Simulation summary

formula; system; method; remark; areal density of Hf(film)–Ta(electrode) contacts [per nm²]; minimum distance between Hf in the film and Ta in the electrode [Å]; mean contact distance d(Hf_film–Ta_electrode) [Å]
short-circuited TiN(111)/Pca2_1-Hf0.5Zr0.5O2(001)/TiN(111) heterostructure with each electrode terminated by its Ti plane; 8 cation planes thick, ordered alloy, rock-salt TiN strained to fit the film, abrupt single-domain model, polarization counted from cubic fluorite, with Ta in place of the metal of the electrode's first plane at its top interface, polarized away from the top interface, at the interface that the polarization points away from; r2SCAN+rVV10; "not checked against measurements; the film became distorted at an interface"; 13.9; 3.00; 3.54